According to r2SCAN meta-GGA, Pd1 Si1 V6 in Pm-3 has an absorption of a small sphere in water (400 to 700 nm) of 11 μm²/μm³ and an absorption of a small sphere in water (700 to 1350 nm) of 2.5 μm²/μm³.

According to r2SCAN+rVV10, Au1 Rh1 Sr6 in C2/m has an absorption of a small sphere in water (400 to 700 nm) of 48 μm²/μm³ and an absorption of a small sphere in water (700 to 1350 nm) of 7.9 μm²/μm³.

According to r2SCAN+rVV10, Au1 S1 Te2 in P-1 has an absorption of a small sphere in water (400 to 700 nm) of 11 μm²/μm³ and an absorption of a small sphere in water (700 to 1350 nm) of 4.2 μm²/μm³.

According to r2SCAN+rVV10, Ag3 Bi2 Sr1 in C2/m has an absorption of a small sphere in water (400 to 700 nm) of 12 μm²/μm³ and an absorption of a small sphere in water (700 to 1350 nm) of 4.1 μm²/μm³.

At the r2SCAN meta-GGA level, Ti2Nb2VB6 in Cmmm shows an absorption of a small sphere in water (400 to 700 nm) of 13 μm²/μm³ and an absorption of a small sphere in water (700 to 1350 nm) of 5.2 μm²/μm³.

According to r2SCAN meta-GGA, Ag3 Y1 Zn8 in P3m1 has an absorption of a small sphere in water (400 to 700 nm) of 14 μm²/μm³ and an absorption of a small sphere in water (700 to 1350 nm) of 3.5 μm²/μm³.

According to r2SCAN meta-GGA, Al5 Ni1 Zr2 in Pbam has an absorption of a small sphere in water (400 to 700 nm) of 13 μm²/μm³ and an absorption of a small sphere in water (700 to 1350 nm) of 5.6 μm²/μm³.

According to r2SCAN meta-GGA, In4 Pd3 Pt1 in R-3m has an absorption of a small sphere in water (400 to 700 nm) of 28 μm²/μm³ and an absorption of a small sphere in water (700 to 1350 nm) of 3.9 μm²/μm³.

According to r2SCAN meta-GGA, Cu1 Rh2 Sr3 in R-3c has an absorption of a small sphere in water (400 to 700 nm) of 21 μm²/μm³ and an absorption of a small sphere in water (700 to 1350 nm) of 5.8 μm²/μm³.

According to r2SCAN meta-GGA, LaCu5Au7 in Imm2 has an absorption of a small sphere in water (400 to 700 nm) of 21 μm²/μm³ and an absorption of a small sphere in water (700 to 1350 nm) of 3.3 μm²/μm³.

According to r2SCAN meta-GGA, Ca1 Cu4 Mg2 in I4/mmm has an absorption of a small sphere in water (400 to 700 nm) of 23 μm²/μm³ and an absorption of a small sphere in water (700 to 1350 nm) of 2.5 μm²/μm³.

According to r2SCAN meta-GGA, P2 Sc3 Se1 in P6₃/mmc has an absorption of a small sphere in water (400 to 700 nm) of 11 μm²/μm³ and an absorption of a small sphere in water (700 to 1350 nm) of 9.6 μm²/μm³.